Simulation summary

## Ca-doped wurtzite ZnO with Ca on 33.3% of cation sites, stress-free, one quasi-random Zn32Ca16O48 cell, single domain
DFT (LDA) results
remark: not checked against measurements
stiffness matrix element C11: 171 GPa
stiffness matrix element C12: 118 GPa
stiffness matrix element C13: 107 GPa
stiffness matrix element C33: 127 GPa
stiffness matrix element C44: 34 GPa

## amorphous InGaZnO4 with 6.9 OH per nm², reaction aniline → NHPh* + H* (by N-H scission), 1.16 nm² cell, gas at 10 Pa
transition-state theory on rev-vdW-DF2//r2SCAN+rVV10 results
remark: this method missed its lab check on sticking probabilities; one patch of a glass that a learned potential made; the slab has a lower form; with estimated vibrations
Arrhenius Ea of the reaction from the adsorbed state at 250 °C: 0.43 eV
log10 of the forward rate constant from the adsorbed state (s⁻¹) at 250 °C: 9.2
log10 of the rate constant of the reverse reaction in s⁻¹ at 250 °C: 7.4
base-10 logarithm of the per-site forward rate in s⁻¹ at 250 °C, assuming no reverse reaction: 3.3